Formula	Case	Theory	Remark	Result
B1-phase ZnO with Na occupying 16.7% and In occupying 16.7% of cation sites	zero pressure, one Zn₃₂Na₈In₈O₄₈ SQS	r2SCAN+rVV10	the same calculation in HSE06 missed its lab check	theoretical band-gap energy (counting any defect levels) 1.49 eV
CdCl₂ on HfSe₂ (antiparallel heterobilayer, AbC AcB stacking)	anion positions in capital letters, lowest plane first, strained to remove the lattice mismatch	LDA	not checked against measurements	theoretical band-gap energy 0.38 eV
lanthanum and tungsten co-doped Hf₀.₅Zr₀.₅O₂, monoclinic P21/c polymorph, 12.5% and 6.25% of cation sites respectively	zero pressure, one Hf₁₃Zr₁₃La₄W₂O₆₄ SQS	HSE06 on r2SCAN+rVV10 geometries	not checked against measurements; the monoclinic phase is strongly distorted	theoretical band-gap energy (counting any defect levels) 4.09 eV
strontium and tungsten co-doped Hf₀.₅Zr₀.₅O₂, monoclinic P21/c polymorph, 6.25% and 6.25% of cation sites respectively	zero pressure, one Hf₁₄Zr₁₄Sr₂W₂O₆₄ SQS	r2SCAN+rVV10	not checked against measurements	theoretical band-gap energy (counting any defect levels) 2.85 eV